Ru2Ni2SnGeSi2 (Pm)
functional: GGA-PBE
volume: 14.7 Å³ per atom